First-principles data

tetragonal YGaN2 (space group No. 123) was studied in LDA (VWN) (remark: doubtful), where its mean density of states in a window of roughly ±0.2 eV centred on EF equals 0.159 states/eV per atom.

Ge5Si (space group P3m1) was studied in HSE06, where its calculated energy gap equals 0.98 eV.

TiSiC2 (space group P3m1) (P3m1 order with 38% unlike pairs) was studied in r2SCAN, where its effective mass of electrons equals 1.08 m0.

orthorhombic ordered In0.2Ga0.8As (space group No. 44) was studied in HSE06, where its calculated energy gap equals 0.75 eV. Experimentally, In0.2Ga0.8As (alloy, F-43m) has a band gap of 1.13 eV (film, 300 K, direct; epitaxial single crystal on (100) GaAs, n = 1e17-1e18 cm-3, electroreflectance).

Within r2SCAN+rVV10, hexagonal WMoSe2Te2 (space group No. 187) ((0001) biaxial strain, ε = +1.2%) is found to have a hole eff. mass (directional harmonic avg.) of 0.605 m0.

Within HSE06, orthorhombic ordered Si0.5Ge0.5 (space group No. 25) is found to have a calculated energy gap of 1.17 eV. In experiments on Si0.5Ge0.5 (alloy, amorphous), the optical gap is 1.43 eV (film, hydrogenated a-Si,Ge:H, about 50 at.% Ge, magnetron sputtered, Tauc plot).

Within WC, monoclinic CsRbBi2F8 (space group No. 10) is found to have an E_f of -2.76 eV/atom.

Within PBE, cubic HfAs (space group No. 225) is found to have a K0 of 127 GPa.

Within SevenNet-l3i5 (machine-learned potential), NbMnCoTl (space group F-43m) (remark: not the ground state; without LO-TO splitting) is found to have an ω_max(Γ) of 188 cm-1.

Ni8GeSi7 (space group Pm) (+3.6% uniaxial strain along [001]) was studied in PBEsol (remark: doubtful: it includes the strain energy of another functional's geometry), where its elastic strain energy equals 10.26 meV atom⁻¹.

monoclinic Sn4Si4C5Ge3 (space group No. 6) ((100) biaxial strain, ε = -1.5%) was studied in PBEsol, where its calculated energy gap equals 0.00 eV.

Within PET-OMat-S (machine-learned potential), rhombohedral Mn2NiCu (space group No. 160) is found to have a mean atomic volume of 11.0 A^3/atom.

monoclinic Hf2TaNiSi4 (space group No. 6) was studied in PBE, where its E_f equals -0.50 eV/atom.

hexagonal Pd6GeSi2 (space group No. 189) (under uniaxial strain of +1% in the [11-20] direction) was studied in r2SCAN, where its lattice parameter a equals 6.545 Å, its lattice parameter c equals 3.500 Å, its theoretical density equals 9.748 g/cm3, its ⟨dNN⟩ equals 2.479 Å, its shortest center-to-vertex distance in the Ge coordination polyhedron equals 2.506 Å and its maximum distance from Ge to its first-shell neighbors equals 2.619 Å.

calcite-type GaBO3 was studied in PBE0@PBE, where its calculated energy gap equals 6.33 eV.

Within PBEsol, monoclinic Cu3In2AlO6 (space group No. 12) (remark: without LO-TO splitting) is found to have an ω_max(Γ) of 688 cm-1.

Within MACE-MPA-0 (machine-learned potential), PbSnSTe (space group R3m) (-1.5% biaxial strain in the (0001) plane) is found to have a mean atomic volume of 30.4 A^3/atom.

rhombohedral ScInGa2O6 (space group No. 146) ((0001) biaxial strain, ε = +2.25%) was studied in PBEsol, where its lattice parameter a equals 5.338 Å, its lattice parameter c equals 13.52 Å, its theoretical density equals 5.903 g/cm3, its ⟨dNN⟩ equals 1.992 Å, its shortest center-to-vertex distance in the O coordination polyhedron equals 1.957 Å and its maximum distance from O to its first-shell neighbors equals 2.266 Å.

Within LDA, thortveitite-type In2Si2O7 ((100) biaxial strain, ε = +1.5%) is found to have an elastic strain energy of 3.572 meV atom⁻¹ and an average in-plane stress (tensile positive) of 3.397 GPa.

Within PBEsol, Sc3C2F (space group P-3m1) is found to have a mean atomic volume of 12.9 A^3/atom.

monoclinic ZrSSe (space group No. 12) (cell parameters taken from SnSSe) was studied in PET-MAD-S 1.6+D3(BJ) (machine-learned potential), where its frequency of the lowest Γ-point optical mode (negative values denote imaginary frequencies) equals 58.75 cm-1.

Within GFN1-xTB (tight binding), monoclinic Ge4Si3C (space group No. 8) is found to have a mean density of states in a window of roughly ±0.2 eV centred on EF of 0.184 states/eV per atom.

Within PBEsol, orthorhombic Ca2OF2 (space group No. 65) (remark: doubtful) is found to have a hole eff. mass (directional harmonic avg.) of 2.548 m0.

orthorhombic Ag2Cu2In3Sn (space group No. 25) was studied in PET-OMat-S (machine-learned potential), where its E_f equals 0.01 eV/atom.